Computed values

- Mg2Cd4S3Se3 (space group P3m1): r2SCAN meta-GGA heat of formation -1.0 eV per atom
- TiNbMoCo (space group F-43m): HSE06 hybrid DFT heat of formation -0.2 eV per atom
- YBS3 (space group C2/m): GGA-PBEsol heat of formation -1.2 eV per atom
- InScY (space group No. 129): GGA-PBEsol heat of formation -0.4 eV per atom
- LuGa4N5 (space group I4/m): GGA-PBEsol heat of formation -0.5 eV per atom
- PtCaBr6 (space group No. 148): PET-OMat-S (machine-learned potential) heat of formation -1.0 eV per atom
- AlAuTa (space group No. 107): r²SCAN-L heat of formation -0.2 eV per atom
- NiRhMo2 (space group No. 47): DFT-LDA heat of formation -0.1 eV per atom
- Ta2MgSe6 (space group No. 44): r²SCAN+rVV10 (remark: doubtful: it includes the strain energy of another functional's geometry) heat of formation -0.7 eV per atom
- LiICl2 (space group No. 194): SCAN+rVV10 heat of formation -1.2 eV per atom
- ScLuCF2 (space group No. 12): HSE06+D3(BJ) heat of formation -2.6 eV per atom
- Al6TiZr (space group No. 187): GGA-PBEsol heat of formation -0.4 eV per atom